Simulation summary

At the rev-vdW-DF2 level, a single H_Al defect 5.7 Å beneath the Al-terminated NiAl(100) surface (H at the side of the vacancy, vacancy formation included) (remark: this method missed its lab check on pure metals; the clean slab may be magnetic) shows a substitutional formation energy of H on the Al site relative to ½ H₂(g) and bulk Al of 2.60 eV.